Mg3O2S (Pmc21) by r2SCAN+rVV10 -> net magnetization 0.0 μB/atom